Computed values

La4O4Te3 [Amm2] | r²SCAN shifted to the HSE06 gap | direct contribution to the absorption coefficient at 589 nm: 36 per μm
Cr2Mn3O8 [C2/m] | DFT-r2SCAN | mean-field transition temperature T_MF: 273 K | T_CW: -233 K | bandwidth of spin-wave excitations: 65 meV | highest magnon speed: 13 km/s | smallest spin wave velocity: 3.0 km/s
Li2CaOsO6 [P21/c] | DFT-r2SCAN | Os-site V_zz: 13.7 ×10²¹ V/m² | EFG asymmetry parameter η at the Os site: 0.11 | magnitude of the Os quadrupole coupling constant: 285 MHz | highest zero-field quadrupole resonance frequency of the Os nuclei: 143 MHz
platinum(IV) selenide (PtSe2) [P-3m1] | PBE0 (remark: it relaxed far from the starting structure) | E_f: -0.50 eV/atom